First-principles data

Crystal  Case  Functional  Remark  Adiabatic ionization energy [eV]  Adiabatic electron affinity (the anion is in loosely held pieces) [eV]
gaseous MnCp(CO)2(N2)  name: dicarbonyl(cyclopentadienyl)(dinitrogen)manganese  r2SCAN-D4//ωB97X-D3(BJ)  not checked against measurements; the double hybrid and the other functionals disagree  7.52  0.44